compound  case  theory  remark  result
SiH4 on chlorinated r-TiO2(110) with terminal and bridging Cl densities of 2.6 and 2.6 nm⁻²  molecular adsorption, coverage 0.87 nm⁻²  RPBE-D3//r2SCAN+rVV10  not checked against measurements; depends on the slab's thickness; at best metastable, as a reacted form is lower in r2SCAN+rVV10  adsorption energy (negative if bound) -0.52 eV
InGaZnO4 (amorphous)  Zn atom (bonded to 4 O; 3.43 Å from the defect) at interstitial H (charge +1; as a hydroxyl; nearest metals Ga at 2.5 Å, Ga at 2.6 Å, In at 2.6 Å, Ga at 2.9 Å and Zn at 3.1 Å)  r²SCAN  such values missed their lab check; a learned potential made the glass  quadrupole coupling C_Q of ⁶⁷Zn 20.8 MHz; field-gradient asymmetry η 0.36
gas-phase dissociative electron attachment e⁻ + Hf(NEt2)3 → Hf(NEt2)2⁻ + NEt2  -  r2SCAN-D4//ωB97X-D3(BJ)  not checked against measurements  thermochemical threshold energy at 0 K 3.75 eV
reaction cyclo[CH(SiCl3)CHCHCHCH]* → cyclo[CH(SiCl2)CHCHCHCH]* + Cl* on Si-terminated TiSi(210) (axes b < c < a)  -  r2SCAN+rVV10//rev-vdW-DF2  not checked against measurements  reaction energy (each species adsorbed separately) -1.49 eV
OH- and H-passivated Si(100)-2×1 (one of each per dimer, OH lining one side of the row and H the other)  O atom (in CH2O2; bonded to C, and to Si of the surface) of reacted HCOOH (inserted into a surface Si-Si bond), 0.85 nm⁻² coverage  r2SCAN+rVV10  other products may be lower  bond length O-C 1.41 Å; bond length O-Si (to the surface) 1.65 Å; height above the adsorbate-free surface's top heavy atom -0.4 Å
amorphous In-Ga-Zn oxide (In:Ga:Zn = 3:1:1)  In atom (bonded to 6 O; 3.35 Å from the defect) at an O vacancy holding one H (charge +1; as H on metal; the missing O was bonded to 2 In, 1 Ga and 1 Zn; nearest metals Ga at 1.9 Å, In at 2.4 Å, In at 2.5 Å, Zn at 2.6 Å and In at 3.4 Å)  HSE06 on r2SCAN geometries  such values missed their lab check, which had only other elements; a learned potential made the glass  quadrupole coupling C_Q of ¹¹⁵In 255 MHz
fcc Ir Σ7 (321)[-111] symmetrical tilt boundary containing Cu  replacing iridium 3.5 Å from the grain-boundary plane, one solute atom for every 0.83 nm²  r²SCAN  this method missed its lab check  segregation energy from a substitutional site in bulk Ir (negative if bound) -0.16 eV
amorphous Si3N4 with 4.3 NH2 and 4.3 NH per nm²  reaction N-H* + Mo(NtBu)2(NMe2)2 → N-Mo(NtBu)(NHtBu)(NMe2)2* (Mo(NtBu)2(NMe2)2 = bis(tert-butylimido)bis(dimethylamido)molybdenum), 2.33 nm² cell  r2SCAN+rVV10  its edge-sharing tetrahedra may be unusually reactive; one patch of a glass that a learned potential made; the slab has a lower form  length of the new H-N bond in the product 1.01 Å; length of the new Mo-N bond in the product 2.06 Å